compound; symmetry; functional; result
Cs2NaAuF6; P4/mmm; r2SCAN+rVV10; formation energy -2.35 eV/atom
SrFe2O4; Cm; a switching path (energies and Berry phases in r2SCAN); intrinsic coercive electric field E_c 3.1 MV/cm
Na4Zn2SnGe; Pmmn; r2SCAN+rVV10; formation energy -0.19 eV/atom
Ca6MgNi2; Immm; DFT-r2SCAN; cell volume per atom 29.8 Å3/atom